Computed values

* W2Mo (P4/mmm): MACE-MPA-0 (machine-learned potential) volume 15.9 Å³ per atom